Simulation summary

| crystal | system | theory | remark | energy of the transition state relative to the gas-phase reactant [eV] |
|---|---|---|---|---|
| reaction MoCp2Cl2* → MoCp2Cl* + Cl* on Mo(110) precovered with 5.7 CH3 per nm² | A = 1.75 nm² | RPBE//rev-vdW-DF2 | any barrier to entering the layer is left out | 1.83 |
| reaction Rh(acac)(cod)* → Rh(cod)* + acac* on Rh(111) precovered with 23.5 B per nm² | 1.57 nm² cell, acac: acetylacetonate, cod: 1,5-cyclooctadiene | r²SCAN+rVV10//rev-vdW-DF2 | the same calculation in rev-vdW-DF2 missed its lab check on clean surfaces' barriers; the layer has a lower arrangement that the search missed; the barrier may be far too high, as the path may not begin at the reactant's lowest pose; the saddle has no imaginary mode on a rigid slab; the surface itself rearranges; the search may have missed a lower arrangement of the layer; DFT didn't follow the whole path; the saddle is mainly another motion than the bond's breaking; the slab's lower magnetic state isn't used | -2.22 |